formula & space group & method & remark & top optical phonon [cm-1] \\
\hline
ScGe$_{2}$TaO$_{8}$ & I$\bar{4}$, no. 82 & DFT-r2SCAN & without LO-TO splitting & 818 \\